First-principles data

r²SCAN+rVV10 run on amorphous Sb19Te47S34 (remark: a learned potential made the glass; this method failed its lab check; its conductivities tend to be low) finished: Allen-Feldman thermal conductivity (600 K) = 0.152 W/(m K)
r²SCAN+rVV10 run on amorphous Hf53Zr34Ti13 oxide (remark: a learned potential made the glass; this method failed its lab check; its conductivities tend to be low) finished: Allen-Feldman thermal conductivity (100 K) = 0.421 W/(m K), Allen-Feldman thermal conductivity (150 K) = 0.598 W/(m K), Allen-Feldman thermal conductivity (200 K) = 0.731 W/(m K), Allen-Feldman thermal conductivity (250 K) = 0.828 W/(m K), Allen-Feldman thermal conductivity (400 K) = 0.985 W/(m K), Allen-Feldman thermal conductivity (500 K) = 1.03 W/(m K)
r²SCAN+rVV10 run on amorphous Ge26Te49S25 (remark: a learned potential made the glass; this method failed its lab check; its conductivities tend to be low) finished: Allen-Feldman thermal conductivity (600 K) = 0.128 W/(m K)
r²SCAN+rVV10 run on amorphous Si53N26H13O8 at 2.185 g/cm³ (remark: a learned potential made the glass; this method failed its lab check; its conductivities tend to be low) finished: Allen-Feldman thermal conductivity (100 K) = 0.329 W/(m K), Allen-Feldman thermal conductivity (150 K) = 0.459 W/(m K), Allen-Feldman thermal conductivity (200 K) = 0.544 W/(m K), Allen-Feldman thermal conductivity (250 K) = 0.600 W/(m K), Allen-Feldman thermal conductivity (400 K) = 0.686 W/(m K), Allen-Feldman thermal conductivity (500 K) = 0.713 W/(m K)
r²SCAN+rVV10 run on SiO₂-Li₂O-CaO glass (molar ratio 82.2:11.1:6.7) (remark: a learned potential made the glass; this method failed its lab check; its conductivities tend to be low) finished: Allen-Feldman thermal conductivity (100 K) = 0.468 W/(m K), Allen-Feldman thermal conductivity (150 K) = 0.646 W/(m K), Allen-Feldman thermal conductivity (200 K) = 0.771 W/(m K), Allen-Feldman thermal conductivity (250 K) = 0.860 W/(m K), Allen-Feldman thermal conductivity (400 K) = 1.02 W/(m K), Allen-Feldman thermal conductivity (500 K) = 1.08 W/(m K)
r²SCAN+rVV10 run on amorphous Al₃₂.₁Mg₅.₆Ta₂.₄O₅₉.₈ (remark: a learned potential made the glass; this method failed its lab check; its conductivities tend to be low) finished: Allen-Feldman thermal conductivity (100 K) = 0.517 W/(m K), Allen-Feldman thermal conductivity (150 K) = 0.822 W/(m K), Allen-Feldman thermal conductivity (200 K) = 1.06 W/(m K), Allen-Feldman thermal conductivity (250 K) = 1.23 W/(m K), Allen-Feldman thermal conductivity (400 K) = 1.51 W/(m K), Allen-Feldman thermal conductivity (500 K) = 1.61 W/(m K)
r²SCAN+rVV10 run on amorphous germanium-antimony-tellurium (14 at.% Ge, 5 at.% Sb and 81 at.% Te) (remark: a learned potential made the glass; this method failed its lab check; its conductivities tend to be low) finished: Allen-Feldman thermal conductivity (100 K) = 0.126 W/(m K), Allen-Feldman thermal conductivity (150 K) = 0.130 W/(m K), Allen-Feldman thermal conductivity (200 K) = 0.132 W/(m K), Allen-Feldman thermal conductivity (250 K) = 0.132 W/(m K), Allen-Feldman thermal conductivity (400 K) = 0.133 W/(m K), Allen-Feldman thermal conductivity (500 K) = 0.133 W/(m K)
r²SCAN+rVV10 run on amorphous SiCN:H (47 at.% Si, 6 at.% C, 18 at.% N and 29 at.% H, 2.487 g/cc) (remark: a learned potential made the glass; this method failed its lab check; its conductivities tend to be low) finished: Allen-Feldman thermal conductivity (100 K) = 0.399 W/(m K), Allen-Feldman thermal conductivity (150 K) = 0.561 W/(m K), Allen-Feldman thermal conductivity (200 K) = 0.668 W/(m K), Allen-Feldman thermal conductivity (250 K) = 0.739 W/(m K), Allen-Feldman thermal conductivity (400 K) = 0.851 W/(m K), Allen-Feldman thermal conductivity (500 K) = 0.885 W/(m K)
r²SCAN+rVV10 run on amorphous Hf₂₃.₁Si₇.₁La₃.₇O₆₆ (remark: a learned potential made the glass; this method failed its lab check; its conductivities tend to be low) finished: Allen-Feldman thermal conductivity (100 K) = 0.366 W/(m K), Allen-Feldman thermal conductivity (150 K) = 0.498 W/(m K), Allen-Feldman thermal conductivity (200 K) = 0.597 W/(m K), Allen-Feldman thermal conductivity (250 K) = 0.670 W/(m K), Allen-Feldman thermal conductivity (400 K) = 0.790 W/(m K), Allen-Feldman thermal conductivity (500 K) = 0.828 W/(m K)
r²SCAN+rVV10 run on amorphous Si₂₈.₈Al₃.₄B₂.₁O₆₅.₈ (remark: a learned potential made the glass; this method failed its lab check; its conductivities tend to be low) finished: Allen-Feldman thermal conductivity (600 K) = 1.15 W/(m K)
r²SCAN+rVV10 run on amorphous Zr₂₂.₁Ti₇.₅Bi₄.₄O₆₅.₉ (remark: a learned potential made the glass; this method failed its lab check; its conductivities tend to be low) finished: Allen-Feldman thermal conductivity (600 K) = 1.13 W/(m K)
r²SCAN+rVV10 run on amorphous Ge35As31Te34 (remark: a learned potential made the glass; this method failed its lab check; its conductivities tend to be low) finished: Allen-Feldman thermal conductivity (600 K) = 0.167 W/(m K)
r²SCAN+rVV10 run on amorphous Al₂₁.₅Ba₁₀.₃Si₇.₇La₃.₄O₄₄.₄N₁₂.₅ (remark: a learned potential made the glass; this method failed its lab check; its conductivities tend to be low) finished: Allen-Feldman thermal conductivity (600 K) = 0.822 W/(m K)
r²SCAN+rVV10 run on amorphous germanium-antimony-tellurium (23 at.% Ge, 37 at.% Sb and 40 at.% Te) (remark: a learned potential made the glass; this method failed its lab check; its conductivities tend to be low) finished: Allen-Feldman thermal conductivity (600 K) = 0.162 W/(m K)
r²SCAN+rVV10 run on amorphous antimony-selenium-sulfur (26 at.% Sb, 52 at.% Se and 22 at.% S) (remark: a learned potential made the glass; this method failed its lab check; its conductivities tend to be low) finished: Allen-Feldman thermal conductivity (100 K) = 0.133 W/(m K), Allen-Feldman thermal conductivity (150 K) = 0.140 W/(m K), Allen-Feldman thermal conductivity (200 K) = 0.142 W/(m K), Allen-Feldman thermal conductivity (250 K) = 0.144 W/(m K), Allen-Feldman thermal conductivity (400 K) = 0.145 W/(m K), Allen-Feldman thermal conductivity (500 K) = 0.146 W/(m K)
r²SCAN+rVV10 run on amorphous Hf₂₈.₅Al₁₀O₄₀.₆N₂₀.₉ (remark: a learned potential made the glass; this method failed its lab check; its conductivities tend to be low) finished: Allen-Feldman thermal conductivity (600 K) = 0.955 W/(m K)
r²SCAN+rVV10 run on amorphous SiC:H (6 at.% Si, 78 at.% C and 16 at.% H, 2.163 g/cc) (remark: a learned potential made the glass; this method failed its lab check; its conductivities tend to be low) finished: Allen-Feldman thermal conductivity (600 K) = 1.85 W/(m K)
r²SCAN+rVV10 run on amorphous Zr₂₆.₈Hf₉.₃Al₂.₇O₃₀.₆N₃₀.₆ (remark: a learned potential made the glass; this method failed its lab check; its conductivities tend to be low) finished: Allen-Feldman thermal conductivity (600 K) = 1.05 W/(m K)
r²SCAN+rVV10 run on amorphous silicon-arsenic-tellurium-selenium (23 at.% Si, 11 at.% As, 8 at.% Te and 58 at.% Se) (remark: a learned potential made the glass; this method failed its lab check; its conductivities tend to be low) finished: Allen-Feldman thermal conductivity (100 K) = 0.110 W/(m K), Allen-Feldman thermal conductivity (150 K) = 0.119 W/(m K), Allen-Feldman thermal conductivity (200 K) = 0.124 W/(m K), Allen-Feldman thermal conductivity (250 K) = 0.128 W/(m K), Allen-Feldman thermal conductivity (400 K) = 0.132 W/(m K), Allen-Feldman thermal conductivity (500 K) = 0.134 W/(m K)
r²SCAN+rVV10 run on amorphous In₃₃.₅Sn₃.₁Al₂.₈O₆₀.₆ (remark: a learned potential made the glass; this method failed its lab check; its conductivities tend to be low) finished: Allen-Feldman thermal conductivity (100 K) = 0.443 W/(m K), Allen-Feldman thermal conductivity (150 K) = 0.586 W/(m K), Allen-Feldman thermal conductivity (200 K) = 0.685 W/(m K), Allen-Feldman thermal conductivity (250 K) = 0.753 W/(m K), Allen-Feldman thermal conductivity (400 K) = 0.854 W/(m K), Allen-Feldman thermal conductivity (500 K) = 0.884 W/(m K)
r²SCAN+rVV10 run on amorphous Ga8Te80S12 (remark: a learned potential made the glass; the alloy has partly unmixed; this method failed its lab check; its conductivities tend to be low) finished: Allen-Feldman thermal conductivity (100 K) = 0.130 W/(m K), Allen-Feldman thermal conductivity (150 K) = 0.135 W/(m K), Allen-Feldman thermal conductivity (200 K) = 0.137 W/(m K), Allen-Feldman thermal conductivity (250 K) = 0.138 W/(m K), Allen-Feldman thermal conductivity (400 K) = 0.139 W/(m K), Allen-Feldman thermal conductivity (500 K) = 0.139 W/(m K)
r²SCAN+rVV10 run on amorphous Zn₃₀.₃Sn₁₀.₅Al₃.₁O₅₆ (remark: a learned potential made the glass; this method failed its lab check; its conductivities tend to be low) finished: Allen-Feldman thermal conductivity (600 K) = 0.900 W/(m K)
r²SCAN+rVV10 run on amorphous Hf₃₄.₇Al₃.₉O₃₃.₈N₂₇.₆ (remark: a learned potential made the glass; this method failed its lab check; its conductivities tend to be low) finished: Allen-Feldman thermal conductivity (600 K) = 0.938 W/(m K)
r²SCAN+rVV10 run on amorphous In₃₂Ga₈O₆₀ (remark: a learned potential made the glass; this method failed its lab check; its conductivities tend to be low) finished: Allen-Feldman thermal conductivity (600 K) = 0.889 W/(m K)